First-principles data

HSE06 hybrid DFT gives MgO5Ta2 (No. 63) (remark: doubtful: it includes the strain energy of another functional's geometry) an energy of formation of -2.51 eV/atom.
vdW-DF-cx predicts that Au2S4SiZn (No. 31) (remark: doubtful: it includes the strain energy of another functional's geometry) has an energy of formation of -0.39 eV/atom.